First-principles data

* heavily doped GaAs (F-43m) with 3.12% substitution of Ga by Hf ([Hf] = 6.9×10²⁰ cm⁻³), periodic array of neutral dopants, at the undoped r2SCAN lattice, no spin-orbit coupling: LAK on r2SCAN geometries (remark: not checked against measurements) Hf-projected weight of the conduction-band edge 0.1 %, CBM exchange splitting ΔE_ex (minority − majority) 0.006 eV
* heavily doped GaAs (F-43m) with 1.56% substitution of Ga by Hf ([Hf] = 3.4×10²⁰ cm⁻³), periodic array of neutral dopants, at the undoped r2SCAN lattice, no spin-orbit coupling: LAK on r2SCAN geometries (remark: not checked against measurements) Hf-projected weight of the conduction-band edge 0.1 %, CBM exchange splitting ΔE_ex (minority − majority) 0.003 eV